{"compound": "dissociation of adsorbed CH2NH into CHNH* and H* on Al-terminated NiAl(100)", "method": "RPBE//rev-vdW-DF2", "remark": "not checked against measurements", "ΔEr (each adsorbed species calculated separately) [eV]": -0.18}
{"compound": "NO adsorbed on Al-terminated D023-ZrAl3(110)", "method": "detailed balance with unit sticking on r2SCAN+rVV10//rev-vdW-DF2", "remark": "the same calculation in rev-vdW-DF2 missed its lab check on binding energies; some starts fell apart, so it may be short-lived", "log10 of the thermal desorption rate constant k_des in s⁻¹ at 200 °C": -16.2, "log10 of the thermal desorption rate constant k_des in s⁻¹ at 300 °C": -10.3, "log10 of the thermal desorption rate constant k_des in s⁻¹ at 400 °C": -6.3}
{"compound": "argutite (germanium(IV) oxide)", "system": "B-for-O substitution (BO), best-case growth conditions for incorporation, μ_B = -2.26 eV and μ_O = -2.73 eV with the elemental standard states as zero", "method": "r2SCAN with HSE06 band edges", "remark": "not checked against measurements", "formation energy E_f of the defect with charge +3 for a Fermi level at the top of the valence band [eV]": -2.72, "formation energy E_f of the defect with charge +2 for a Fermi level at the top of the valence band [eV]": 0.42, "formation energy ΔEf with the Fermi level at the center of the bandgap [eV]": 2.91}
{"compound": "clean (0001) surface of β-Si3N4", "system": "C atom (bonded to 2 H, C and Al; one of 2 alike) of intact adsorbed AlEt3, at a coverage of 0.67/nm²", "method": "HSE06 ΔSCF on r2SCAN+rVV10 geometries", "remark": "its lab check passed, but had no case like this; the surface is metastable, as it has a lower form; at best metastable, as a reacted form is lower", "binding energy Eb of the carbon 1s level with respect to the vacuum level of the surface without adsorbates (calibrated to one measured line) [eV]": 289.53}
{"compound": "gaseous SF3", "system": "name: sulfur trifluoride", "method": "binary-encounter-Bethe (BEB) theory on G0W0 levels//ωB97X-D3(BJ)", "remark": "not checked against measurements", "total ionisation cross section σ_ion for 100 eV electrons [Å²]": 6.52, "total ionisation cross section σ_ion for 200 eV electrons [Å²]": 5.90, "total ionisation cross section σ_ion for 500 eV electrons [Å²]": 3.85, "total ionisation cross section σ_ion for 1000 eV electrons [Å²]": 2.44}
{"compound": "reaction Zr(CH3)2(Cp)* → Zr(CH3)(Cp)* + CH3* on Si-terminated ZrSi2(021) (axes c < a < b)", "method": "harmonic transition-state theory on RPBE//rev-vdW-DF2", "200 °C forward rate constant, log10(k/s⁻¹)": 7.8, "300 °C forward rate constant, log10(k/s⁻¹)": 8.5, "400 °C forward rate constant, log10(k/s⁻¹)": 8.9, "log10 kb (s⁻¹ per site, unit coverages) at 300 °C": 0.5}
{"compound": "orthorhombic (Pca2_1) ZrO2(001) ferroelectric capacitor with W(110) electrodes at zero bias", "system": "8 cation planes thick, bcc W strained to fit the film, abrupt single-domain model, polarization counted from cubic fluorite, with 1/2 F added for each outermost cation at its top interface, polarized away from the top interface", "method": "r2SCAN+rVV10", "remark": "not checked against measurements", "change in electron barrier height at the top interface relative to the stoichiometric interface [eV]": -0.28}
{"compound": "the reaction CH3N(CH3)CHC(CH2)O* → CH3N(CH2)CHC(CH2)O* + H* on Ni/Si-terminated NiSi(010) (axes b < a < c)", "method": "RPBE//rev-vdW-DF2", "remark": "not checked against measurements", "ΔEr (each adsorbed species calculated separately) [eV]": -0.38}